Crystal	Space group	System	Functional	Remark	Result	observed
TiFe3Co4	P4/mmm	-	r2SCAN	-	density ρ 7.87 g/cm3; energy above the convex hull of competing phases 26 meV/atom; cohesive energy 4.94 eV/atom; density of states at the Fermi level 0.36 per eV per atom	-
ordered LiIn$_{0.5}$Ga$_{0.5}$	P6$_{3}$/mmc, hexagonal	-	r2SCAN	-	formation energy per atom -0.31 eV/atom	-
Rb3AlF6	Fm-3m	-	r2SCAN	-	density ρ 3.79 g/cm3; energy above the convex hull of competing phases 5 meV/atom; cohesive energy 4.52 eV/atom	-
Co1 K2 O2	P2$_{1}$/c, monoclinic	-	r2SCAN	-	computed energy gap 1.80 eV	-
Nd1 Rh1 Sn1	P$\bar{6}$2m, hexagonal	-	PBE	-	formation energy per atom -0.83 eV/atom	-
Cs2 O12 W3 Zn2	R3, rhombohedral	-	r2SCAN	-	V/N 17.8 Å³/atom	-
H1 La1 Te1	P$\bar{6}$m2, hexagonal	-	HSE06	-	computed energy gap 2.46 eV	-
Mg2Ni3O8	R-3m	no spin	r²SCAN+U	-	density ρ 4.35 g/cm3	-
C1 Ni4 O11 Rb2	P3m1, trigonal	-	r²SCAN+rVV10	-	V/N 15.0 Å³/atom	-
C3 N6 Sm2	C2/m, monoclinic	-	HSE06	4f levels left out	computed lowest direct bandgap 3.79 eV	-
Co1 O6 Sb2	P4$_{2}$/mnm, tetragonal	-	PBE	-	formation energy per atom -1.21 eV/atom	-
Ga1 H4 Li1	Pmn2$_{1}$, orthorhombic	-	r2SCAN	-	total magnetic moment per atom 0.00 μ_B/atom	-
Cd3 Cs2 Te4	P4$_{2}$/nnm, tetragonal	-	r²SCAN+rVV10	-	computed energy gap 1.68 eV	Cd3 Cs2 Te4 (phase not stated): band gap = 2.5 eV
BaMg(CO3)2	R-3c	-	r2SCAN	-	rigidity modulus 29 GPa; Young's modulus 77 GPa	-
F1 La1 O1	P4/nmm, tetragonal	-	r2SCAN	-	density ρ 6.77 g/cm3; energy above the convex hull of competing phases 113 meV/atom; cohesive energy 6.60 eV/atom	F1 La1 O1 (phase not stated): density = 6.02 g/cm³
P1 Pb1 S4 Tl1	Pnma, orthorhombic	-	r²SCAN+rVV10	-	formation energy per atom -0.55 eV/atom	-